Relaxed structures from a DFT study of S on Zn's site at the Zn core of the 30° Shockley partial in ZnS (F-43m)

They can include metastable forms and reference structures, such as a clean host or a free molecule. Learned potentials proposed many of the starting structures, and made any amorphous part.

The defect in the dipole's cell (S289Zn287), relaxed in r2SCAN:
576
Lattice="20.4859 -18.6917 0.9476 19.2474 18.6917 -1.1336 0 0 15.2456" pbc="T T T"
Zn 12.667 9.678 -0.463
Zn 25.9 9.746 -0.532
S 12.694 12.032 -0.462
S 25.895 12.064 -0.493
S 21.546 5.831 -0.362
Zn 17.105 6.576 -0.362
Zn 23.733 6.625 -0.423
S 17.096 8.917 -0.399
S 23.708 8.951 -0.446
Zn 19.298 9.703 -0.395
S 19.314 12.04 -0.38
Zn 14.913 12.791 -0.391
Zn 21.517 12.836 -0.409
Zn 21.614 3.5 -0.269
S 21.556 15.169 -0.346
Zn 17.193 15.932 -0.307
S 24.014 -0.387 -0.051
Zn 13.081 0.347 -0.051
Zn 19.617 0.387 -0.076
S 11.004 -0.58 0.026
S 17.452 -0.406 -0.048
Zn 26.207 0.389 0.033
S 22.002 -3.498 0.105
Zn 17.574 -2.733 0.112
Zn 24.199 -2.713 0.135
S 15.402 -3.531 0.201
Zn 15.449 -5.852 0.265
Zn 28.733 -5.765 0.316
S 28.755 -3.382 0.252
S 13.277 -6.682 0.395
Zn 11.054 -2.832 0.4
S 29.728 0.322 0.395
Zn 8.852 -5.864 0.549
Zn 31.024 -2.87 0.517
S 8.843 -3.553 0.623
S 35.458 -3.555 0.625
Zn 4.514 -2.717 0.737
S 31.597 -0.465 0.697
S 4.588 -0.381 0.849
S 37.826 -0.419 0.755
Zn 9.05 0.352 0.824
Zn 35.663 0.387 0.799
Zn 2.426 0.414 0.907
S 35.764 2.712 0.972
Zn 4.826 3.531 1.076
Zn 31.424 3.565 1.084
S 9.318 2.683 1.158
S 31.454 5.876 1.17
Zn 7.113 6.62 1.228
S 29.253 2.862 1.32
Zn 11.574 3.383 1.432
S 11.555 5.762 1.399
Zn 27.014 6.671 1.352
S 27.007 8.983 1.366
Zn 24.811 12.857 1.423
S 24.842 5.851 1.48
Zn 13.764 6.547 1.491
Zn 20.43 6.601 1.542
S 13.774 8.902 1.451
S 20.409 8.935 1.509
Zn 15.983 9.678 1.504
Zn 22.606 9.728 1.465
S 16.011 12.024 1.516
S 22.612 12.058 1.488
Zn 18.22 12.811 1.53
S 16.11 2.703 1.603
S 22.722 2.718 1.646
Zn 18.301 3.483 1.636
Zn 24.893 3.523 1.557
S 18.234 5.819 1.55
S 18.274 15.15 1.594
Zn 20.484 15.956 1.572
S 20.706 -0.402 1.849
Zn 16.326 0.374 1.836
Zn 22.878 0.388 1.826
S 14.17 -0.418 1.893
S 23.087 -15.943 2.012
Zn 18.719 -15.175 2.049
S 18.68 -3.511 2.029
S 25.343 -3.49 2.048
Zn 20.868 -2.731 1.999
S 27.252 -0.315 1.976
S 18.771 -12.845 2.125
S 25.374 -12.82 2.103
Zn 20.974 -12.052 2.094
S 20.989 -9.719 2.121
Zn 23.193 -8.937 2.122
S 23.183 -6.601 2.096
Zn 18.745 -5.839 2.104
Zn 25.385 -5.82 2.13
Zn 14.273 -2.741 2.094
Zn 27.518 -2.58 2.101
Zn 14.408 -12.057 2.21
S 27.62 -9.718 2.182
Zn 16.584 -8.947 2.175
S 16.555 -6.625 2.172
S 29.847 -6.594 2.23
S 14.393 -9.743 2.268
Zn 29.834 -8.96 2.274
Zn 12.162 -5.897 2.296
S 12.132 -3.6 2.296
Zn 9.965 -8.954 2.389
S 9.953 -6.644 2.439
Zn 32.075 -5.892 2.391
S 32.125 -3.529 2.458
Zn 34.367 -2.779 2.534
Zn 7.797 -2.707 2.549
S 5.589 -3.511 2.625
S 7.848 -0.384 2.675
S 34.529 -0.43 2.685
Zn 5.707 0.417 2.747
Zn 38.909 0.392 2.673
S 1.348 -0.396 2.812
Zn 32.405 0.455 2.803
Zn 34.703 3.52 2.888
S 32.491 2.75 2.988
S 5.932 2.751 2.976
Zn 8.188 3.47 3.05
S 8.216 5.827 3.135
Zn 30.334 6.647 3.084
Zn 28.106 3.571 3.217
S 28.133 5.889 3.236
S 10.452 8.929 3.246
Zn 10.443 6.563 3.285
Zn 12.668 9.681 3.35
Zn 25.899 9.749 3.281
S 25.895 12.065 3.319
S 12.758 2.676 3.386
S 14.905 5.804 3.409
Zn 17.108 6.578 3.449
Zn 23.729 6.626 3.386
S 17.099 8.919 3.412
S 23.708 8.952 3.367
Zn 19.302 9.704 3.415
S 12.695 12.035 3.354
S 19.32 12.041 3.431
Zn 14.913 12.795 3.421
Zn 21.522 12.838 3.402
S 25.968 2.746 3.491
Zn 14.956 3.46 3.485
Zn 21.607 3.498 3.541
S 21.544 5.83 3.452
S 21.568 15.171 3.465
Zn 17.189 15.932 3.505
S 19.425 2.711 3.56
Zn 19.592 0.383 3.74
Zn 26.037 0.406 3.715
S 10.964 -0.548 3.797
S 17.419 -0.404 3.769
S 23.911 -0.41 3.789
Zn 13.014 0.356 3.78
S 19.793 -15.966 3.95
Zn 22.002 -15.164 3.924
S 21.988 -3.51 3.918
Zn 17.555 -2.732 3.925
Zn 24.186 -2.733 3.925
S 22.067 -12.829 3.996
Zn 17.683 -12.058 4.038
Zn 24.278 -12.046 4.01
S 24.304 -9.704 4.031
Zn 19.882 -8.946 4.029
S 19.858 -6.617 4.01
S 26.522 -6.582 4.045
Zn 22.055 -5.84 3.994
S 15.377 -3.519 4.013
S 28.735 -3.429 4.028
S 15.484 -12.853 4.107
S 17.684 -9.732 4.074
Zn 26.516 -8.931 4.079
Zn 15.436 -5.842 4.077
Zn 28.73 -5.796 4.117
Zn 13.278 -8.962 4.178
S 13.254 -6.649 4.208
Zn 11.03 -2.757 4.219
S 11.074 -9.731 4.279
Zn 30.963 -2.773 4.348
Zn 8.851 -5.861 4.359
S 8.84 -3.553 4.432
S 35.453 -3.55 4.438
Zn 4.526 -2.714 4.545
S 31.168 -0.401 4.594
S 37.797 -0.418 4.565
Zn 9.082 0.375 4.624
Zn 35.628 0.378 4.614
S 4.624 -0.377 4.66
Zn 2.453 0.41 4.721
S 35.756 2.707 4.785
Zn 4.834 3.527 4.882
Zn 31.444 3.585 4.911
Zn 29.184 0.604 4.978
S 9.31 2.706 4.973
S 31.438 5.885 4.984
Zn 7.114 6.623 5.032
S 29.239 2.85 5.134
Zn 11.565 3.399 5.237
S 11.554 5.774 5.211
Zn 27.021 6.662 5.151
S 27.011 8.976 5.173
Zn 24.815 12.86 5.236
S 24.84 5.864 5.297
Zn 13.765 6.55 5.303
S 13.776 8.905 5.263
S 20.41 8.935 5.32
Zn 15.985 9.68 5.314
Zn 22.606 9.73 5.277
S 16.013 12.026 5.326
S 22.616 12.06 5.3
Zn 18.223 12.812 5.34
S 16.103 2.702 5.418
Zn 24.872 3.544 5.375
S 18.232 5.817 5.363
Zn 20.427 6.602 5.354
S 18.278 15.152 5.401
Zn 20.488 15.957 5.38
S 22.712 2.725 5.468
Zn 18.295 3.481 5.452
S 14.13 -0.413 5.723
S 20.686 -0.404 5.671
S 27.291 -0.384 5.66
Zn 16.295 0.373 5.663
Zn 22.845 0.401 5.674
S 23.095 -15.945 5.823
S 18.674 -3.513 5.837
Zn 20.862 -2.732 5.81
Zn 18.713 -15.177 5.862
S 18.768 -12.847 5.936
S 25.377 -12.823 5.914
Zn 20.972 -12.053 5.906
S 20.989 -9.719 5.933
Zn 23.193 -8.937 5.934
S 23.185 -6.599 5.906
Zn 18.741 -5.84 5.913
Zn 25.388 -5.826 5.939
S 25.348 -3.482 5.856
Zn 14.255 -2.734 5.917
Zn 27.56 -2.728 5.9
Zn 14.399 -12.051 6.019
S 27.62 -9.717 5.992
Zn 16.581 -8.946 5.984
S 16.55 -6.624 5.977
S 29.846 -6.599 6.04
S 14.386 -9.737 6.07
Zn 29.836 -8.963 6.086
Zn 12.144 -5.855 6.119
S 12.095 -3.546 6.132
Zn 9.967 -8.952 6.197
Zn 32.07 -5.874 6.198
S 9.949 -6.64 6.252
S 32.109 -3.515 6.254
Zn 34.348 -2.77 6.339
S 5.598 -3.506 6.439
Zn 7.809 -2.717 6.36
S 7.911 -0.386 6.488
S 34.476 -0.422 6.49
Zn 32.326 0.42 6.535
Zn 38.904 0.391 6.474
S 1.348 -0.394 6.615
Zn 5.751 0.415 6.561
Zn 34.688 3.513 6.697
S 32.477 2.73 6.8
S 5.937 2.751 6.786
Zn 8.18 3.498 6.857
S 8.214 5.847 6.946
Zn 30.341 6.661 6.907
Zn 28.115 3.609 7.06
S 28.137 5.906 7.051
Zn 10.445 6.568 7.101
S 10.453 8.933 7.06
Zn 25.902 9.745 7.09
S 25.895 12.063 7.132
S 12.737 2.668 7.191
S 14.899 5.795 7.221
Zn 23.726 6.633 7.204
S 17.098 8.915 7.222
S 23.708 8.957 7.18
Zn 12.668 9.687 7.16
Zn 19.3 9.702 7.226
S 12.693 12.042 7.159
S 19.321 12.04 7.24
Zn 14.912 12.801 7.228
Zn 21.523 12.838 7.212
S 25.993 2.748 7.287
Zn 14.942 3.448 7.299
S 21.542 5.837 7.266
Zn 17.103 6.573 7.261
S 21.571 15.172 7.273
Zn 17.187 15.936 7.309
S 19.422 2.714 7.375
Zn 21.6 3.508 7.362
Zn 26.151 0.441 7.535
S 17.421 -0.406 7.577
S 24.01 -0.395 7.569
Zn 12.966 0.347 7.589
Zn 19.586 0.386 7.561
Zn 22.004 -15.165 7.732
S 22.003 -3.499 7.725
Zn 17.554 -2.733 7.735
Zn 24.2 -2.729 7.745
S 19.794 -15.966 7.758
S 22.068 -12.829 7.807
Zn 17.678 -12.059 7.847
Zn 24.28 -12.046 7.82
S 24.305 -9.704 7.842
Zn 19.882 -8.944 7.839
S 19.863 -6.613 7.818
Zn 22.06 -5.834 7.805
S 15.377 -3.524 7.82
S 15.477 -12.857 7.912
S 17.684 -9.732 7.881
Zn 26.517 -8.933 7.89
S 26.524 -6.58 7.857
Zn 15.438 -5.844 7.886
Zn 28.736 -5.812 7.932
S 28.747 -3.437 7.851
Zn 13.28 -8.96 7.983
S 13.255 -6.647 8.008
S 11.075 -9.722 8.092
Zn 11.026 -2.761 8.078
Zn 8.852 -5.863 8.175
S 35.451 -3.544 8.237
Zn 30.986 -2.771 8.163
S 8.839 -3.554 8.253
Zn 4.529 -2.712 8.357
S 11.053 -0.53 8.383
S 31.181 -0.401 8.434
S 37.785 -0.413 8.362
Zn 9.014 0.403 8.426
Zn 35.609 0.38 8.401
S 4.639 -0.375 8.461
Zn 2.466 0.411 8.517
S 35.753 2.709 8.59
Zn 4.836 3.528 8.693
Zn 31.458 3.586 8.73
S 9.284 2.725 8.778
S 31.442 5.886 8.799
Zn 7.113 6.627 8.848
Zn 29.247 0.616 8.966
S 29.249 2.863 8.963
Zn 11.548 3.383 9.049
S 11.55 5.764 9.025
Zn 27.022 6.662 8.975
S 27.009 8.974 8.986
Zn 24.812 12.859 9.047
S 24.844 5.855 9.104
Zn 13.761 6.543 9.113
S 13.774 8.899 9.07
S 20.407 8.938 9.133
Zn 15.983 9.676 9.123
Zn 22.603 9.731 9.092
S 16.014 12.021 9.129
S 22.612 12.061 9.114
Zn 18.223 12.81 9.147
S 16.103 2.698 9.23
Zn 24.884 3.536 9.194
S 18.229 5.819 9.176
Zn 20.424 6.605 9.169
S 18.28 15.149 9.202
Zn 20.489 15.957 9.186
S 22.724 2.721 9.27
Zn 18.292 3.484 9.267
S 14.187 -0.428 9.54
S 20.728 -0.398 9.466
S 27.31 -0.38 9.466
Zn 16.329 0.369 9.485
Zn 22.897 0.396 9.462
S 23.099 -15.945 9.63
S 18.687 -3.51 9.641
Zn 20.874 -2.728 9.621
Zn 18.71 -15.175 9.667
S 18.767 -12.845 9.744
S 25.378 -12.822 9.725
Zn 20.972 -12.051 9.715
S 20.99 -9.716 9.743
Zn 23.194 -8.934 9.745
S 23.188 -6.595 9.718
Zn 18.748 -5.838 9.722
S 25.357 -3.478 9.673
Zn 14.273 -2.742 9.737
Zn 27.57 -2.732 9.727
Zn 14.403 -12.054 9.829
S 27.62 -9.712 9.806
Zn 16.585 -8.948 9.793
S 16.558 -6.627 9.783
Zn 25.392 -5.824 9.754
S 14.391 -9.742 9.873
Zn 29.837 -8.961 9.902
S 29.849 -6.596 9.859
Zn 12.16 -5.899 9.941
Zn 9.966 -8.957 10.014
Zn 32.075 -5.873 10.009
S 12.128 -3.603 9.964
S 9.951 -6.647 10.066
S 32.12 -3.516 10.069
Zn 34.357 -2.767 10.145
Zn 7.801 -2.713 10.177
S 5.592 -3.507 10.254
S 7.872 -0.382 10.319
S 34.498 -0.42 10.299
Zn 38.924 0.396 10.255
S 1.361 -0.395 10.408
Zn 5.718 0.416 10.392
Zn 32.348 0.426 10.364
Zn 34.693 3.518 10.507
S 32.486 2.738 10.62
S 5.926 2.752 10.604
Zn 8.17 3.497 10.678
Zn 30.339 6.652 10.727
S 8.211 5.845 10.763
Zn 28.127 3.594 10.912
S 28.137 5.898 10.868
Zn 10.443 6.564 10.913
S 10.452 8.93 10.875
Zn 25.898 9.746 10.9
S 25.892 12.063 10.942
S 12.729 2.643 11.001
S 14.894 5.788 11.032
Zn 23.731 6.625 11.016
S 17.093 8.914 11.034
S 23.707 8.95 10.99
Zn 12.669 9.676 10.968
Zn 19.295 9.703 11.04
S 12.7 12.028 10.963
Zn 14.918 12.789 11.034
Zn 21.517 12.837 11.026
S 25.996 2.744 11.098
Zn 14.935 3.439 11.108
S 21.545 5.833 11.074
Zn 17.097 6.572 11.073
S 19.314 12.04 11.053
S 21.559 15.171 11.087
Zn 17.2 15.931 11.114
S 19.434 2.715 11.181
Zn 21.615 3.504 11.171
S 17.468 -0.408 11.385
S 24.023 -0.391 11.374
Zn 12.999 0.323 11.389
Zn 19.63 0.388 11.364
Zn 26.177 0.44 11.376
Zn 22.008 -15.161 11.539
S 22.009 -3.496 11.537
Zn 17.574 -2.735 11.545
S 19.799 -15.962 11.56
S 22.07 -12.825 11.616
Zn 24.281 -12.042 11.63
S 19.865 -6.61 11.629
Zn 22.063 -5.83 11.619
S 15.404 -3.537 11.63
Zn 24.207 -2.722 11.567
S 15.482 -12.853 11.723
Zn 17.682 -12.057 11.658
S 17.686 -9.73 11.694
S 24.307 -9.7 11.653
Zn 19.884 -8.941 11.651
Zn 26.519 -8.926 11.705
S 26.529 -6.573 11.672
Zn 15.45 -5.856 11.698
Zn 28.741 -5.793 11.749
S 28.76 -3.419 11.673
Zn 13.289 -8.992 11.795
S 13.277 -6.686 11.819
S 11.077 -9.73 11.905
Zn 11.044 -2.841 11.888
Zn 8.85 -5.87 11.987
S 35.468 -3.558 12.033
Zn 31.005 -2.733 11.973
S 8.836 -3.559 12.065
Zn 4.516 -2.715 12.171
S 11.025 -0.571 12.159
S 37.849 -0.421 12.153
Zn 35.696 0.388 12.161
S 4.603 -0.378 12.279
S 31.203 -0.382 12.254
Zn 2.436 0.413 12.333
Zn 8.956 0.389 12.261
S 35.771 2.713 12.393
Zn 4.827 3.531 12.511
S 9.289 2.705 12.591
Zn 31.435 3.58 12.553
S 31.447 5.883 12.615
Zn 7.113 6.624 12.666
S 29.248 2.848 12.791
S 11.551 5.756 12.835
Zn 27.016 6.669 12.78
S 27.006 8.98 12.795
Zn 11.558 3.376 12.864
S 24.846 5.846 12.915
Zn 13.76 6.542 12.925
S 13.772 8.898 12.884
S 20.407 8.936 12.943
Zn 15.981 9.677 12.937
Zn 22.603 9.728 12.901
S 16.009 12.023 12.947
S 22.608 12.058 12.924
Zn 24.808 12.854 12.859
S 16.11 2.698 13.035
Zn 24.901 3.52 13.024
S 18.232 5.819 12.984
Zn 20.427 6.602 12.978
Zn 18.218 12.811 12.963
S 18.271 15.151 13.022
Zn 20.48 15.957 13.003
S 22.731 2.719 13.08
Zn 18.299 3.484 13.071
S 14.215 -0.436 13.322
S 20.738 -0.396 13.281
S 27.287 -0.353 13.285
Zn 16.354 0.371 13.272
Zn 22.913 0.393 13.276
Zn 29.377 0.608 13.298
S 23.089 -15.943 13.444
Zn 20.878 -2.726 13.434
Zn 18.723 -15.171 13.475
S 25.375 -12.82 13.537
Zn 20.977 -12.047 13.526
S 23.189 -6.591 13.53
Zn 18.751 -5.838 13.536
S 18.693 -3.51 13.458
S 25.36 -3.473 13.489
Zn 14.293 -2.754 13.536
Zn 27.565 -2.676 13.536
S 18.773 -12.841 13.555
Zn 14.406 -12.061 13.645
S 20.992 -9.713 13.555
S 27.621 -9.714 13.619
Zn 16.587 -8.95 13.608
Zn 23.196 -8.93 13.557
S 16.562 -6.628 13.601
Zn 25.393 -5.814 13.567
S 14.396 -9.75 13.694
Zn 29.834 -8.955 13.715
S 29.848 -6.587 13.676
Zn 12.173 -5.942 13.739
S 12.163 -3.653 13.748
Zn 9.965 -8.961 13.825
Zn 32.083 -5.896 13.81
S 9.953 -6.652 13.876
S 32.154 -3.541 13.854
Zn 34.395 -2.791 13.948
Zn 7.788 -2.713 13.989
Zn 32.591 0.421 13.98
S 5.583 -3.513 14.063
S 34.678 -0.456 14.074
S 7.824 -0.387 14.137
Zn 38.905 0.393 14.09
S 1.344 -0.395 14.233
Zn 5.684 0.419 14.204
Zn 34.707 3.518 14.315
S 32.517 2.712 14.411
S 5.924 2.752 14.416
Zn 8.179 3.474 14.497
Zn 30.338 6.657 14.535
S 8.213 5.829 14.575
Zn 28.137 3.632 14.71
S 28.129 5.932 14.677
Zn 10.442 6.559 14.723
S 10.452 8.926 14.682
S 12.757 2.659 14.815
S 14.902 5.798 14.842
S 26.013 2.727 14.917
Zn 14.956 3.454 14.917
S 19.431 2.714 14.99
S 19.792 -15.964 15.378
Zn 22.001 -15.162 15.355
S 22.068 -12.826 15.428
Zn 24.28 -12.041 15.443
S 19.864 -6.611 15.445
Zn 22.061 -5.83 15.431
S 15.49 -12.854 15.538
Zn 17.687 -12.056 15.471
S 17.686 -9.73 15.509
S 24.308 -9.699 15.465
Zn 19.885 -8.941 15.464
Zn 26.52 -8.923 15.516
S 26.531 -6.57 15.482
Zn 13.29 -8.988 15.613
S 11.079 -9.725 15.717
